Computed values

YZrCu4Si4 in #123 / MACE-MPA-0 (machine-learned potential) / elastic stiffness coefficient c44 83.50 GPa / ν (Hill average) 0.274
Y3Fe4Ga4(001) surface in #217, slab thickness = 7.3 Å / PBEsol / work function φ 4.63 eV
Sc3Ni4Ge4 in #71, neutral Ni_{Ge} center (9-fold site), 33-atom supercell, referenced to the pure elements / r2SCAN / E_f 1.72 eV
RuNiCu4Al6 in #99, neutral Ru_{Cu} center (site 2 of 4), 48-atom supercell, referenced to the pure elements / PBEsol / E_f -1.66 eV
Pd3Au3Ag in P63/m, (10-10) surface, 12.9 Å film / BEEF-vdW / work function φ 5.21 eV
ZnMoF6(11-20) surface in #148, slab thickness = 13.0 Å / HSE12s (remark: doubtful: it includes the strain energy of another functional's geometry) / surface energy per unit area 0.60 J/m^2
HfZr2Ti2N5 in Immm, (001) surface, 15.6 Å film / HSE06 (remark: doubtful: it includes the strain energy of another functional's geometry) / surface energy per unit area 2.78 J/m^2
Ta5Mo in Cmmm / HISS / calculated E_g 0.00 eV
Ba2Ir2BSn2 in C2/m, Pb substituting for Sn, 1 in 8 / r2SCAN / D(E) averaged from about 0.4 eV below to about 0.4 eV above E_F 0.382 states/eV per atom
CaYZn4 in #71 / PBEsol / D(E) averaged from about 0.2 eV below to about 0.2 eV above E_F 0.581 states/eV per atom / shear modulus (VRH average) 35.83 GPa / Hill-averaged Young's modulus 90.05 GPa / ν (Hill average) 0.257 / longitudinal wave speed c_L in a polycrystal 4.491 km/s / polycrystalline shear wave velocity 2.570 km/s
K2YBiS4 in #10, neutral Vac_{Y} center, 32-atom supercell, referenced to the pure elements / MS2 (remark: doubtful: it includes the strain energy of another functional's geometry) / E_f 9.90 eV
PuGa6 in #125 / OFR2 (remark: not the ground state) / D(E) averaged from about 0.4 eV below to about 0.4 eV above E_F 0.852 states/eV per atom / near-E_F spin polarization 68.31 % / largest local spin magnetic moment μ_spin 5.153 μ_B
TaCo2Ni(100) surface in #119, slab thickness = 3.6 Å / PBEsol+SOC / work function φ 4.36 eV
TaMoS4 in R3m, neutral H interstitial, 24-atom cell / rVV10 / D(E) averaged from about 0.4 eV below to about 0.4 eV above E_F 0.257 states/eV per atom
Cu2HgSnTe4 in #121, Cl_{Te} center, substituted fraction x = 1/16 / PBEsol / substitution energy -0.26 eV
Ag3Zn3Al(0001) surface in #176, slab thickness = 4.4 Å / r2SCAN / average nearest-neighbour interatomic distance 2.756 Å / geometric slab thickness excluding atomic radii 2.418 Å / min. internuclear distance 2.750 Å
Ca2AlTaO6 in #14 / r2SCAN / calculated E_g (direct) 4.854 eV
Sc6IrTe2 in #157, P_{Te} center, substituted fraction x = 1/12 / HSE06 / D(E) averaged from about 0.4 eV below to about 0.4 eV above E_F 0.586 states/eV per atom
MgZn2SSe2(11-20) surface in #156, slab thickness = 4.0 Å / r2SCAN / surface energy per unit area 0.38 J/m^2
PH4Br in P4/nmm, sheet, 1 layer / HSE06+D3 / calculated E_g 5.43 eV
Hg3SSe2 in Cmc21, (100) surface, 12.8 Å film / r2SCAN / CBM depth below vacuum 4.93 eV
Rb2GeClBr3 in #71 / r2SCAN / lattice parameter a 5.218 Å / b lattice parameter 5.430 Å / c-axis length 17.30 Å / mass density 3.515 g/cm³ / average nearest-neighbour interatomic distance 2.916 Å / mean nearest-neighbor distance d_NN(Br) 2.780 Å
Ir3Ni5Si8 in #8, Pd_{Ir} center (6-fold site), substituted fraction x = 1/6 / r2SCAN+SOC / D(E) averaged from about 0.4 eV below to about 0.4 eV above E_F 0.236 states/eV per atom
TaWMo2Se8 in Cm, neutral Mo-on-Se antisite (site 8 of 8), 24-atom cell / HSE06 / D(E) averaged from about 0.4 eV below to about 0.4 eV above E_F 0.032 states/eV per atom